Calculations on the neutral point defect v_{Hf} in Y2HfO5 [#15] (32-atom supercell) with DFT-r2SCAN (remark: doubtful: the cell, or its vacuum, may be too small for this result) yield a theoretical largest energy gap near the Fermi level of 3.106 eV and a theoretical E_LUMO − E_HOMO of 0.643 eV.
Calculations on Ta2VO6 [P42/mnm] with PBE0 (remark: not the ground state) yield a theoretical largest energy gap near the Fermi level of 2.061 eV, a theoretical E_LUMO − E_HOMO of 2.061 eV and a maximum spin magnetic moment on a single atom of 2.307 Bohr magnetons.
Calculations on HfTiIrAl8 [#139] with DFT-r2SCAN yield a density of 5.837 g/cm3, an average nearest-neighbor distance ⟨dNN⟩ of 2.674 angstrom, an a-axis lattice constant of 5.818 angstrom, a lattice constant c of 21.32 angstrom, an average distance d_avg from Hf to the 12 nearest atoms of 2.873 angstrom and an average distance d_avg from Ti to the 12 nearest atoms of 2.867 angstrom.
With DFT-r2SCAN, we obtain for the neutral point defect v_{Cl} in CsRbHOCl [#8] (30-atom supercell) an average outward relaxation of the first-neighbor shell around the defect of 0.023 angstrom and a displacement d_max of the most displaced host atom of 0.089 angstrom.
Calculations on Sn3Bi6Sb2As [#12] with MACE-MPA-0 (machine-learned potential) yield a formation energy per atom of 0.06 eV atom⁻¹.
With DFT-PBEsol, we obtain for Ca6Sn2O [P-3m1] an elastic modulus C44 of 20.45 GPa, a Voigt-Reuss-Hill Poisson ratio ν_VRH of 0.218, a polycrystalline longitudinal elastic wave velocity vl of 4.709 km/s, a transverse wave speed cT in a polycrystalline solid of 2.828 km/s and a Debye temperature (elastic) of 316.0 K.
Calculations on the point defect Be_{Mg} in Mg2Cd3Se2Te3 [#119] (1 of 6 replaced) with DFT-HSE06 yield a theoretical largest energy gap near the Fermi level of 1.911 eV and a theoretical E_LUMO − E_HOMO of 1.911 eV.
Calculations on the (10-10) surface of LaNi2Ga [#194] (10.8 Å slab) with DFT-r2SCAN yield an average nearest-neighbor distance ⟨dNN⟩ of 2.489 angstrom, a z_max − z_min of the slab's atomic positions of 9.404 angstrom and a shortest interatomic distance of 2.357 angstrom.
Calculations on the point defect Ni_{Al} in 3R-silver aluminate (x_Ni = 25%) with WC yield a net magnetic moment of the simulation cell (spin only) of 1 Bohr magnetons and a maximum spin magnetic moment on a single atom of 0.778 Bohr magnetons.
Calculations on PrGeSi [#74] with DFT-PBEsol yield a mean density of states in a window of roughly ±0.2 eV centred on EF of 2.590 states/eV per atom, a spin polarization near EF of 82.22 % and a maximum spin magnetic moment on a single atom of 2.017 Bohr magnetons.
With DFT-HSE06, we obtain for the (110) surface of strontium pyrophosphate (Sr2P2O7) [#12] (5.7 Å slab) an E_vac − E_VBM of 6.45 eV.
Calculations on a sheet of Sn2HfSiO6 [R3] (1 layer) with HSEsol yield a theoretical minimum vertical band gap of 4.992 eV.
Calculations on Ir2CuAl4 [#166] with DFT-HSE06 (remark: doubtful: it includes the strain energy of another functional's geometry) yield a formation energy per atom of -0.82 eV atom⁻¹.
Calculations on the (010) surface of AuAlS2 [#13] (14.1 Å slab) with mTASK yield an E_vac − E_CBM of 3.00 eV.
Calculations on Sc4PdGa3 [#123] with DFT-HSE06 yield a mean density of states in a window of roughly ±0.4 eV centred on EF of 0.360 states/eV per atom.
With MS0, we obtain for SrMg11Ni [C2/m] a mean density of states in a window of roughly ±0.4 eV centred on EF of 0.522 states/eV per atom.
With DFT-PBEsol, we obtain for the neutral point defect v_{Ni} (site 2 of 3) in IrPd3Ni4Si8 [#8] (32-atom supercell) a mean density of states in a window of roughly ±0.4 eV centred on EF of 0.308 states/eV per atom.
Calculations on the (010) surface of Ca2Ir2InSn3 [Cm] (8.7 Å film) with HSE12s (remark: doubtful: it includes the strain energy of another functional's geometry) yield a surface energy of 1.18 J/m².
With DFT (LDA), we obtain for the (11-20) surface of ordered Sn0.25Ge0.75 [#148] (15.5 Å slab) a theoretical VBM–CBM gap of 0.00 eV.
Calculations on the neutral point defect v_{Mo} in ZrMoO4 [#65] (24-atom supercell) with DFT-r2SCAN yield an average outward relaxation of the first-neighbor shell around the defect of 0.258 angstrom and a displacement d_max of the most displaced host atom of 0.396 angstrom.
Calculations on the (001) surface of Sc4In2O [I4/mmm] (15.1 Å film) with DFT-HSE06 (remark: doubtful: it includes the strain energy of another functional's geometry) yield a surface energy of 0.78 J/m².
With DFT-r2SCAN, we obtain for the neutral point defect v_{Ge} (site 7 of 7) in Sn5Ge7 [#156] (36-atom supercell) a theoretical E_LUMO − E_HOMO of 0.000 eV.
Calculations on Zr4Nb2Fe3Zn3 [#12] with SevenNet-0 (machine-learned potential) yield a Debye temperature (elastic) of 246.2 K.
Calculations on Ca2MnSbO6 [#12] with r2SCAN+rVV10 (remark: not the ground state) yield a maximum spin magnetic moment on a single atom of 3.427 Bohr magnetons.